DFT results

| formula | space group | functional | remark | top zone-centre optical mode [1/cm] |
|---|---|---|---|---|
| Au3InSnBi | R3 | MACE-MPA-0 (machine-learned potential) | without LO-TO splitting | 132 |